Formula  System  Method  Remark  Result
a-SiO2 with an OH site density of 4.1 sites/nm²  reaction [C4H9O3P]H* + MoCl5 → [C4H9O3P]MoCl4* + HCl at a full inhibitor layer of butylphosphonic acid (bound by BuPO3H2 + OH* → PC4H10O3* + H2O; 3.4 per nm²), lateral cell area: 1.45 nm²  r²SCAN+rVV10  an unconfirmed saddle; one patch of a glass that a learned potential made; the slab has a lower form  reacting H–Cl bond distance at the saddle point 1.49 Å; reacting Mo–O bond distance at the saddle point 2.10 Å; reacting O–H bond distance at the saddle point 1.31 Å; reacting Mo–Cl bond distance at the saddle point 2.57 Å
a-HfO2 with an OH site density of 6.7 sites/nm²  reaction [C4H10O3P]H* + HfCl4 → [C4H10O3P]HfCl3* + HCl at a full inhibitor layer of butylphosphonic acid (bound by BuPO3H2 + OH* → PC4H10O3* + H2O; 3.3 per nm²), lateral cell area: 1.19 nm²  r²SCAN+rVV10  an unconfirmed saddle; one patch of a glass that a learned potential made  reacting H–Cl bond distance at the saddle point 1.44 Å; reacting Hf–O bond distance at the saddle point 2.20 Å; reacting O–H bond distance at the saddle point 1.38 Å; reacting Hf–Cl bond distance at the saddle point 2.71 Å
a-Al2O3 with an OH site density of 7.2 sites/nm²  reaction O-H* + MoO2Cl2 → O-MoO2Cl* + HCl at a full inhibitor layer of bis(dimethylamino)dimethylsilane (bound by SiMe2(NMe2)2 + H* → SiC4H12N* + C2H7N; 1.8 per nm²), less one molecule per cell,, lateral cell area: 1.11 nm²  r²SCAN+rVV10  one patch of a glass that a learned potential made; the slab has a lower form  reacting H–Cl bond distance at the saddle point 1.50 Å; reacting Mo–O bond distance at the saddle point 1.91 Å; reacting O–H bond distance at the saddle point 1.26 Å; reacting Mo–Cl bond distance at the saddle point 2.96 Å